With GGA-PBEsol, we obtain for As<sub>2</sub>BrHSr<sub>4</sub> (R-3m) a volume per atom of 29 Å^3/atom.
With r²SCAN, we obtain for Sc3CoIn2 (P4/mmm) a volume per atom of 20 Å^3/atom.